Computed values

TaNbW [Cmcm] by DFT (r2SCAN) → energy of formation -0.1 eV/atom
MnFeGa [P63/mmc] by DFT (r2SCAN) → energy of formation -0.1 eV/atom
CrSI [Pmmn] by r2SCAN+rVV10 → energy of formation -0.9 eV/atom
HfRhIn [Cmcm] by DFT (r2SCAN) → energy of formation -0.6 eV/atom